Calculated properties

When the arsenic–vacancy pair (AsSi–VSi) in c-Si (in the lowest form on its migration path) is calculated with DD-r2SCAN (remark: a rival form or path lies close; the same calculation in r2SCAN missed its lab check), the lowest principal value of the force dipole tensor at defect charge q = 0 (positive when it dilates the crystal) is -21.8 eV, the middle principal value of the elastic dipole tensor P_ij at q = 0 (positive = expands the crystal) is -4.8 eV and the largest principal value of the elastic dipole tensor in charge state 0 (positive for lattice expansion) is 0.9 eV.
We ran r2SCAN+rVV10 on SiH(NMe2)3 adsorbed on 4H-SiC(0001), with one OH on each top Si atom (coverage 1.02 per nm², intact) (remark: not checked against measurements; an idealized termination) and found that its binding energy to the surface (negative if bound) is -0.63 eV.
We ran r2SCAN+rVV10 on polar orthorhombic (Pca21) HfO2 with Ba on 3.12% of the cation sites and compensating vacancies on 1.56% of the O sites (stress-free, one quasi-random Hf31BaO63 cell) and found that its effective coordination number of barium is 6.9, its mean bond length at Ba sites is 2.590 angstrom, its effective coordination number of hafnium is 6.7, its mean bond length at Hf sites is 2.129 angstrom, its effective coordination number of oxygen is 3.3 and its mean bond length at O sites is 2.129 angstrom.
When the initial uptake of tricarbonyl(1,3-cyclohexadiene)ruthenium after the inhibitor acetic acid (100 Pa; a full layer wherever it stays) on clean Ru(0001) vs. SiOCH modelled as methylated a-SiO2 with 2.8 Si-CH3/nm² and 1.4 OH/nm² (precursor at 10 Pa) is calculated with transition-state theory on optB88-vdW//r2SCAN+rVV10 (no better than guessing on published processes) (remark: r2SCAN+rVV10 missed its lab check on sticking probabilities; first steps on ideal surfaces, not a film's selectivity; one patch of a glass that a learned potential made; the slab may have a lower form; this approach missed its lab check on selectivity; uptake on Ru(0001) is rough; uptake on SiOCH may be too high), the orders of magnitude by which uptake on Ru(0001) is faster than on SiOCH at 150 °C is -14.6, the orders of magnitude by which uptake on Ru(0001) is faster than on SiOCH at 250 °C is -12.4 and the orders of magnitude by which uptake on Ru(0001) is faster than on SiOCH at 350 °C is -11.0.
We ran r2SCAN on the (41-51) twin boundary in hcp Ru and found that its largest interstitial site radius, taken to the nearest atomic centre rather than the atom's surface is 2.21 angstrom.
We ran PBEsol + non-self-consistent spin-orbit coupling on rescaled r2SCAN geometries on a free-standing 0.84 nm thick (10-10) film of MoP in P-6m2 (6 atomic layers, unlike faces with the top one P-terminated, with 9.7 Cl atoms/nm² adsorbed in an ordered layer on the top face, 300 K, current along [0001]) (remark: not checked against measurements; the adsorbed atoms are so close that they probably repel and overlap) and found that its ballistic conductance per unit width G/W is 7.95 G₀/nm, its ballistic conductance per unit cross-sectional area is 0.738 ×10¹⁵ S/m², its area-normalized ballistic conductance relative to bulk is 0.974, its bulk-normalized conductivity (CRTA, same τ as bulk) is 0.524 and its ballistic conductance ratio G/G_clean (same crystallographic direction) is 0.920.
When the gas-phase reaction TeI2 → TeI + I is calculated with ωB97M(2)//PBE0-D3(BJ) (remark: spin-orbit coupling is treated only roughly), the bond-breaking enthalpy at 298 K is 149.2 kJ/mol.
When the reaction C3H7O* + H2 → iPrOH + H* at a full inhibitor layer of isopropanol (bound by iPrOH + OH* → C3H7O* + H2O; 3.6 per nm²) on amorphous Al2O3 with 7.2 OH per nm² (1.11 nm² cell) is calculated with rev-vdW-DF2//r2SCAN+rVV10 (remark: r2SCAN+rVV10 missed its lab check on layers' densities and losses; one patch of a glass that a learned potential made; the slab has a lower form), the energy barrier with respect to the adsorbed state is 1.60 eV, the ΔE‡ relative to the separated reactants is 1.52 eV, the energy of the adsorbed products relative to the separated reactants is 1.43 eV, the ΔE_rxn (separated reactants → separated products) is 2.27 eV and the desorption energy of the gaseous by-product is 0.84 eV.
We ran RPBE on an adsorbed Si atom on Ir/Si-terminated IrSi(010) (MnP type) (ideal cut) (remark: the same calculation in r2SCAN missed its lab check on pure metals' adatoms; the perfect crystal would probably distort at 0 K; this ideal face wouldn't be stable in equilibrium; the crystal distorts easily, so it may depend on the cell) and found that its migration energy along [100] is 0.63 eV and its migration energy perpendicular to [100] is 0.89 eV.
We ran RPBE//rev-vdW-DF2 on AlBr* + H* → Al* + HBr* on the Mo(321) surface (remark: this method puts whole depositions too far uphill) and found that its reaction energy for separately adsorbed reactants and products is 2.32 eV.
When the gas-phase ligand exchange MoH2Cp2 + BCl3 → MoHCp2Cl + BHCl2 is calculated with ωB97X-D3(BJ), the singlet TS entropy relative to isolated reactants (T = 298 K, p = 1 bar) is -174.9 J/(mol K) and the ZPE contribution to ΔH‡ relative to the separated reactants on the singlet surface is 8.4 kJ/mol.
We ran scalar-relativistic LDA on a free pair of neutral carbon and palladium atoms (lowest electronic state found, classical scattering by the repulsive part of the potential, by centre-of-mass energy) (remark: not checked against measurements) and found that its momentum-transport cross section for collisions at 100 eV is 2.30 Å², its momentum-transport cross section for collisions at 300 eV is 1.43 Å², its momentum-transport cross section for collisions at 1000 eV is 0.704 Å² and its momentum-transport cross section for collisions at 3000 eV is 0.310 Å².
We ran RPBE//rev-vdW-DF2 on the elementary step CH3CH(CH2)NC(CH3)NC(CH2)CH2* + * → CH3C(N)NC(CH2)CH2* + CH3CHCH2* on Cu(111) (remark: not checked against measurements) and found that its reaction energy for separately adsorbed reactants and products is 0.30 eV.
When interstitial Na at the (110) antiphase boundary in InP in F-43m, no. 216 (after sliding sideways from the ideal structure, charge +1) is calculated with PBEsol on r2SCAN geometries (remark: not checked against measurements; the reference site may not be converged), the defect–fault interaction energy at the energetically preferred fault site, negative if attractive is 0.128 eV and the E_seg at the most stable site near the fault, negative for binding is 0.073 eV.
When 2H-MoSe2 (P63/mmc) doped on the Mo site to V/(V + Mo) = 12.5% (2.0×10²¹ cm⁻³) (bulk layered crystal, periodic array of neutral dopants, at the undoped r2SCAN+rVV10 lattice, no spin-orbit coupling) is calculated with LAK on r2SCAN+rVV10 geometries (remark: not checked against measurements), the V character of the CBM is 14 % and the spin splitting at the bottom of the conduction band (E_minority − E_majority) is 0.058 eV.
We ran RPBE//rev-vdW-DF2 on Rh(CH2CHCH2)2(CH2CHCH) adsorbed on RhAl(110) exposing both Al and Rh atoms (remark: the same calculation in rev-vdW-DF2 missed its lab check) and found that its formation energy relative to Rh(s), CH4(g) and H2(g) is 11.80 eV.
When gaseous GaCl2(OSiMe3) (name: dichloro(trimethylsiloxo)gallium) is calculated with ωB97M-V//ωB97X-D3(BJ), the change in cation energy upon geometry optimization from the neutral structure is -0.97 eV and the ΔE_relax (anion, neutral geometry → anion geometry) is -1.51 eV.
When an adatom of Ti on free-standing monolayer 1T-PtS2 is calculated with dielectric-dependent range-separated hybrid r2SCAN (remark: depends on the cell's size; the same atoms are lower as another defect; such values missed their lab check), the (−/0) acceptor level above the valence band is 2.81 eV, the (−/0) acceptor level below the conduction band is 0.35 eV and the Fermi-level position of the 0/-1 charge-state transition, with the vacuum level as zero is -4.46 eV.
We ran PBE0-D3(BJ)/SMD//B3LYP-D4 on the aqueous oxidation of the Ga-P bond of GaCl2(H2O)-PH2 (a cluster model of GaP) by Br2 (3 further explicit waters, etchant at 1 mol/L, multistep oxidation) (remark: this method missed its lab check; the change with temperature is unreliable; the metal has fewer neighbors than in many solids, so may react far more easily than its film; the metal may hold too few waters; ωB97M-V's barriers on metals are below measured ones) and found that its lg(k/s⁻¹) per bond from Eyring theory at 80 °C and c(etchant) = 1 mol/L is 9.5.
When gaseous MoO2Cl2(SMe2)⁻ (doublet, anion of: dichloro(dimethyl sulfide)dioxomolybdenum) is calculated with ωB97X-D3(BJ), the Mo–O distance (center to ligand) is 1.711 angstrom, the smallest molybdenum–chlorine internuclear separation (central atom to ligand) is 2.377 angstrom, the longest Mo(center)–Cl(ligand) distance is 2.397 angstrom, the r(Mo-S) is 2.660 angstrom, the bond angle ∠(Cl–Mo–Cl) is 93 ° and the smallest Cl–Mo–O valence angle is 99 °.
When a Ga atom (neighbours O at 1.79, 1.83 and 1.88 Å; H at 1.64 Å; nearest metal Ga at 2.94 Å; 1.64 Å from the defect) at an O vacancy holding one H (charge -1; as H on metal; the missing O was bonded to 1 In, 2 Ga and 1 Zn; nearest metals Zn at 1.8 Å, Ga at 2.2 Å, Ga at 2.4 Å, In at 2.5 Å and Ga at 2.9 Å) in a-InGaZnO4 is calculated with r2SCAN ΔSCF (remark: not checked against measurements; a learned potential made the glass; it may ionize in a larger cell; metals trap two of the electrons, and in HSE06 such forms are almost never as stable as charge +1; includes a lasting rearrangement of the glass; without the cell's charged background, about 0.2 eV higher per unit of positive charge), the Ga 2p core-level binding energy shift relative to the Ga average in the defect-free film is -0.01 eV.
When the aqueous conversion of [Fe(C2H3O3)(H2O)4]²⁺ (octahedral, sextet, ligand bound by 1 alcohol O and 1 carboxyl O, protonated at carboxyl O) to [Fe(C2H3O3)(H2O)4]²⁺ (octahedral, sextet, ligand bound by 1 alcohol OH and 1 carboxyl O, protonated at coordinated alcohol O) (ligand, in any protonation state: glycolate) is calculated with PBE0-D3(BJ)/SMD//B3LYP-D4 with no outer waters (remark: not checked against measurements), the standard ΔG at 25 °C is 5.1 kJ/mol.
When the reaction SiH4(g) → SiH3* + H* (dissociative adsorption) at the two atoms of one dimer (bare Si and bare Si) on Si0.5Ge0.5 (001) surface, 2×1 reconstruction, no adsorbates (2.46 nm² cell) is calculated with transition-state theory on HSE06-D3(BJ)//r2SCAN+rVV10 (remark: r2SCAN+rVV10 missed its lab check on barriers; one random arrangement of the alloy), the log10 k (s⁻¹) for barrier crossing from the adsorbed state, 800 °C is 10.2 and the log10 k (s⁻¹) for barrier crossing from the adsorbed state, 1000 °C is 10.5.
When the gas-phase reaction VCp2 + HF → VCpF + CpH is calculated with PBE0-D3(BJ) (remark: not checked against measurements; the saddle lies below the separated products; the barrier from the reactants' complex may be much higher), the enthalpy of activation at 298 K (one step, relative to separated reactants) is 59.6 kJ/mol and the activation entropy at 298 K and 1 bar for a single step, relative to separated reactants is -106 J/(mol K).
We ran scalar-relativistic PBE0 on a free pair of neutral sodium and chromium atoms (lowest electronic state found, spin-unrestricted) (remark: unlike r2SCAN's) and found that its N_α − N_β at R = 0.5 Å is 1.
When the band of the O-H stretch of hydrogen-bonded OH bonded to Si (one mode per cell) at the reacting site after the step O-H* + O-SiH3* → (O)2SiH2* + H2 (earlier: SiH3(NiPr2) binds at O-H and loses NiPr2 as HNiPr2) on amorphous SiO2 with 4.1 OH/nm² (1.5 nm² cell) is calculated with rev-vdW-DF2 (remark: not checked against measurements; one small patch, and a learned potential made the glass; the product may have lower forms), the infrared intensity per cell for polarization perpendicular to the surface is 0.3 km/mol.
When Ge dangling bond with two Ge and one O back bonds near the Ge(001)/HfO2 interface (0.4 Å into the Ge from interface 2, the lower (001) face of Ge against HfO2, total charge +1, reaction: Ge-H + H in a bond of the channel → bare Ge + H2) is calculated with r2SCAN (remark: one path at one site in one model; an end point may not be fully relaxed; may include a change elsewhere in the stack; more than one step, with one saddle converged; the path dips below its end; only H's modes are counted, with one too many at the saddle; not checked against measurements), the ZPE correction to the forward barrier (H) is -0.035 eV, the change in forward barrier height due to zero-point energy, deuterated is -0.024 eV, the zero-point energy correction to the reverse barrier for hydrogen is -0.030 eV, the zero-point vibrational energy correction to the reverse activation barrier, deuterium isotope is -0.021 eV, the ZPE(final state) − ZPE(initial state), H isotope is -0.004 eV and the ZPE correction to the reaction energy (D) is -0.003 eV.
When Zr_S in free-standing monolayer 1T-ZrS2 is calculated with r2SCAN+rVV10 (remark: depends on the cell's size; a carrier spreads over the cell; the same atoms are lower as another defect; not checked against measurements), the formation energy when neutral (from hcp Zr and α-S) is 4.26 eV, the E_f (q = 0, Zr-rich) is 1.66 eV and the E_f (q = 0, S-rich) is 9.45 eV.
We ran harmonic transition-state theory on r2SCAN+rVV10//rev-vdW-DF2 on the dissociation of adsorbed Si2Cl6 into adsorbed SiCl2SiCl3 and Cl on the Co-covered, Si-terminated CoSi2(111) surface (2.7 Co nm⁻²) (1.12 nm² cell) (remark: the same calculation in rev-vdW-DF2 missed its lab check on clean surfaces' barriers; may include the slab's own magnetism; an adsorbate has partly split; DFT didn't follow the whole path; the saddle is mainly another motion than the bond's breaking) and found that its 300 °C reverse rate constant per site at unit coverages, log10(k/s⁻¹) is -2.8.
When t-phase HfO2 (P42/nmc) with 9.38% Sr (cation-site basis) and 4.69% compensating O vacancies (O-site basis) (stress-free, one quasi-random Hf29Sr3O61 cell) is calculated with r2SCAN+rVV10 (remark: not checked against measurements; the tetragonal cell is distorted, and is tetragonal only on average), the one third of the trace of the optical dielectric tensor is 4.58.
When the gas-phase dissociative ionization e⁻ + Ta(NtBu)H3 → Ta(NtBu)H2 + H⁺ + 2 e⁻ is calculated with CCSD(T)//ωB97X-D3(BJ) (remark: not checked against measurements), the thermochemical reaction threshold ΔE(0 K) is 17.03 eV.
We ran DD-r2SCAN on a substitutional iron impurity at the silicon site (FeSi) in beta-Si3N4 (net spin 5 μB at charge -1 and 4 μB at charge -2) (remark: such values missed their lab check) and found that its vertical emission energy for radiative capture of an electron by the defect in charge state -1 is 1.98 eV, its vertical optical ionization energy, electron to the conduction band, initial charge state -2 is 3.26 eV, its vertical photoluminescence energy for hole capture at charge -2 is 3.69 eV and its vertical photoionization energy for hole emission from charge state -1 is 4.97 eV.